When SnPbO2 in P4mm is calculated with revPBE+D3(BJ) (remark: doubtful: it includes the strain energy of another functional's geometry), the PbO–SnO mixing energy (P4/nmm endmembers as reference) is -15.35 meV/atom.